As<sub>2</sub>F<sub>4</sub> (Pnnm) | r²SCAN+D4 | E<sub>f</sub> -1.85 eV/atom
K<sub>3</sub>Sc(O<sub>2</sub>)<sub>3</sub> (P6<sub>3</sub>/m) | DFT-r2SCAN | E<sub>f</sub> -1.58 eV/atom
Ca<sub>4</sub>Mn<sub>2</sub>As<sub>2</sub>Te<sub>3</sub> (P-3m1) | DFT-r2SCAN | E<sub>f</sub> -1.45 eV/atom
TlTiWO5F (Ima2) | DFT-PBEsol | E<sub>f</sub> -2.24 eV/atom
KIrSe<sub>2</sub> (R-3m) | r²SCAN+rVV10 | E<sub>f</sub> -0.76 eV/atom
Dy<sub>2</sub>WOsB<sub>4</sub> (Pmn2<sub>1</sub>) | DFT-PBE | E<sub>f</sub> -0.50 eV/atom
RbNaPdH2 (Cmcm) | DFT-r2SCAN | E<sub>f</sub> -0.27 eV/atom
CaNiF5 (C2/m) | r²SCAN+U | E<sub>f</sub> -2.87 eV/atom
tricesium arsenide (Im-3) | r²SCAN+rVV10 | E<sub>f</sub> -0.25 eV/atom
LiMnF<sub>4</sub> (I4<sub>1</sub>md) | r²SCAN+U | E<sub>f</sub> -2.94 eV/atom
CsCuS (P6<sub>3</sub>/mmc) | r²SCAN+rVV10 | E<sub>f</sub> -0.82 eV/atom
AgV<sub>3</sub>Se<sub>6</sub> (P-31m), no spin | r²SCAN+rVV10 | E<sub>f</sub> -0.66 eV/atom
heazlewoodite (trinickel disulphide) | DFT-r2SCAN | E<sub>f</sub> -0.43 eV/atom; vs observed: formation enthalpy = -203 kJ/mol (trigonal, 298 K)
Eu2Lu4Zn3Al3 (I4/mmm) | DFT-r2SCAN | E<sub>f</sub> -0.35 eV/atom
BaGeB2O6 (P1) | DFT-r2SCAN | E<sub>f</sub> -2.55 eV/atom
tetradymite-type Bi<sub>2</sub>Te<sub>2</sub>Se | r²SCAN+rVV10 | E<sub>f</sub> -0.34 eV/atom; vs observed: formation enthalpy = -112 kJ/mol